First-principles data

Within r2SCAN meta-GGA, hexagonal SrMg6Ag4 [P-6m2] is found to have a ΔHf of -0.17 eV/atom.
tetragonal CaYAu2 [P4/mmm] was studied in r2SCAN meta-GGA, where its ΔHf equals -0.87 eV/atom.
Within r2SCAN meta-GGA, cubic FeRuRhSn [F-43m] is found to have a ΔHf of -0.25 eV/atom.
orthorhombic V4Mn3Ga [Pmmm] was studied in r2SCAN meta-GGA, where its ΔHf equals -0.20 eV/atom.